LDA gives L12 ScIn3 a density of states N(E) averaged over approximately EF ± 0.2 eV of 0.491 states/eV per atom and a ⟨vF⟩ of 6.609 10⁵ m/s. PBE predicts that hcp Mg [#194] ((10-10) biaxial strain, ε = -1.5%) has a density of states N(E) averaged over approximately EF ± 0.2 eV of 0.387 states/eV per atom, an energy difference ΔE with respect to the unstrained lattice of 2.692 meV/atom and a mean in-plane stress (negative in compression) of -1.204 GPa. LDA predicts that monoclinic TaTe2 [#12] (uniaxial strain ε = -4.5% along [100]) has a density of states N(E) averaged over approximately EF ± 0.2 eV of 0.354 states/eV per atom. rVV10 gives In4As3N [P-43m] (on the lattice of In4P3N) (remark: doubtful) a density of states N(E) averaged over approximately EF ± 0.2 eV of 0.096 states/eV per atom. PBE predicts that Li4Rh2HgSi [#160] has a density of states N(E) averaged over approximately EF ± 0.2 eV of 0.384 states/eV per atom. PBEsol gives CrCoB2 [#31] a density of states N(E) averaged over approximately EF ± 0.2 eV of 0.860 states/eV per atom. AM05 gives MnNbSi2 [P21] a density of states N(E) averaged over approximately EF ± 0.2 eV of 0.705 states/eV per atom, a spin polarisation in the vicinity of the Fermi level of -4.43 % and a max. atomic spin moment ms of 0.921 μB. PBE predicts that CuGaO2 [#65] (remark: doubtful) has a density of states N(E) averaged over approximately EF ± 0.2 eV of 0.267 states/eV per atom.